Crystal; Case; Method; Remark; Result
gaseous RuCl3(OH)⁺; doublet, cation of: trichloro(hydroxo)ruthenium; ωB97X-D3(BJ); -; "Hirshfeld partial charge on ruthenium 0.75 e; least positive Hirshfeld charge at a single Cl center 0.04 e; most positive Cl net atomic charge by Hirshfeld partitioning 0.08 e; sum of Hirshfeld atomic charges over the OH ligand 0.04 e; Hirshfeld atomic spin population of ruthenium 0.61; minimum Cl atomic spin population (Hirshfeld) 0.10"
gaseous RuBr2(CO); name: dibromo(carbonyl)ruthenium; ωB97X-D3(BJ); -; "Hirshfeld partial charge on ruthenium 0.47 e; per-atom Br Hirshfeld charge -0.23 e; Hirshfeld (stockholder) charge of bound CO 0.00 e; Hirshfeld atomic spin population of ruthenium 1.76; Hirshfeld spin on each Br 0.13; Hirshfeld spin density on the CO ligand -0.03"
gaseous Ru(OH)4⁺; doublet, cation of: tetrahydroxoruthenium; ωB97X-D3(BJ); -; "Hirshfeld partial charge on ruthenium 1.00 e; lowest Hirshfeld group charge among the hydroxyl ligands -0.03 e; max q_Hirshfeld(OH ligand) 0.01 e; Hirshfeld atomic spin population of ruthenium 0.64; lowest Hirshfeld spin on a single OH ligand -0.01; maximum Hirshfeld spin population on a single hydroxo ligand 0.27"
gaseous Ru(tBu-dad)⁺; doublet, cation of: (1,4-di-tert-butyl-1,4-diazabutadiene)ruthenium; ωB97X-D3(BJ); -; "Hirshfeld partial charge on ruthenium 0.39 e; Hirshfeld charge on the 1,4-di-tert-butyl-1,4-diazabutadiene ligand 0.61 e; Hirshfeld atomic spin population of ruthenium 1.12; Hirshfeld spin population on the 1,4-di-tert-butyl-1,4-diazabutadiene ligand -0.12"
gaseous RuS⁻; quartet, anion of: ruthenium monosulfide; ωB97X-D3(BJ); -; "Hirshfeld partial charge on ruthenium -0.37 e; Hirshfeld partial charge on sulfur -0.63 e; Hirshfeld atomic spin population of ruthenium 2.56; Hirshfeld atomic spin population of sulfur 0.44"
gaseous Ru(OH)⁺; quintet, cation of: hydroxoruthenium; ωB97X-D3(BJ); -; "Hirshfeld partial charge on ruthenium 1.03 e; sum of Hirshfeld atomic charges over the OH ligand -0.03 e; Hirshfeld atomic spin population of ruthenium 3.50; Hirshfeld ρ_s(OH ligand) 0.50"
gaseous RuMeCl3⁻; doublet, anion of: trichloro(methyl)ruthenium; ωB97X-D3(BJ); a ground state's spin is unsure; "Hirshfeld partial charge on ruthenium 0.34 e; charge on the methyl ligand from Hirshfeld population analysis -0.20 e; least positive Hirshfeld charge at a single Cl center -0.40 e; most positive Cl net atomic charge by Hirshfeld partitioning -0.34 e; Hirshfeld atomic spin population of ruthenium 0.84; spin population on the CH₃ ligand from Hirshfeld analysis 0.01"
gaseous RuOF2⁺; quartet, cation of: difluorooxoruthenium; ωB97X-D3(BJ); a ground state's spin is unsure; "Hirshfeld partial charge on ruthenium 1.25 e; Hirshfeld partial charge on oxygen -0.05 e; per-atom F Hirshfeld charge -0.10 e; Hirshfeld atomic spin population of ruthenium 2.14; Hirshfeld atomic spin population of oxygen 0.48; Hirshfeld spin on each F 0.19"
gaseous RuCl(OH)⁺; quartet, cation of: chloro(hydroxo)ruthenium; ωB97X-D3(BJ); -; "Hirshfeld partial charge on ruthenium 0.94 e; Hirshfeld partial charge on chlorine 0.03 e; sum of Hirshfeld atomic charges over the OH ligand 0.04 e; Hirshfeld atomic spin population of ruthenium 2.48; Hirshfeld atomic spin population of chlorine 0.28; Hirshfeld ρ_s(OH ligand) 0.25"
gaseous RuH(CO)⁺; triplet, cation of: carbonylhydridoruthenium; ωB97X-D3(BJ); -; "Hirshfeld partial charge on ruthenium 0.82 e; Hirshfeld partial charge on hydrogen 0.02 e; Hirshfeld (stockholder) charge of bound CO 0.15 e; Hirshfeld atomic spin population of ruthenium 1.98; Hirshfeld atomic spin population of hydrogen 0.01; Hirshfeld spin density on the CO ligand 0.01"
gaseous Ru(CO)3(NH3); name: amminetricarbonylruthenium; ωB97X-D3(BJ); -; "Hirshfeld partial charge on ruthenium 0.13 e; lowest carbonyl ligand Hirshfeld charge q(CO) -0.14 e; highest q_Hirshfeld among the carbonyl ligands -0.11 e; stockholder (Hirshfeld) charge on the ammine group 0.26 e"